When an oxygen monovacancy complexed with a carbon substitutional on oxygen in ferroelectric orthorhombic HfO$_2$ (charge +1, spin 1/2, on the O site with 4 Hf at a mean 2.18 Å and the O site with 4 Hf at a mean 2.18 Å, about C1 symmetry, nucleus: Hf with 6 O at 2.06 to 2.34 Å and 1 C at 2.44 Å, 2.44 Å from the atom with the most spin) is calculated with r²SCAN on HSE06 geometries (remark: this charge is never the stable one; the electron may be partly the host's own; the isotropic part lacks core polarization), the A$_{iso}$(¹⁷⁷Hf) is 31.3 MHz and the ¹⁷⁷Hf dipolar HFC A$_{dip}$ (A∥ = A$_{iso}$ + 2A_dip) is 7.22 MHz.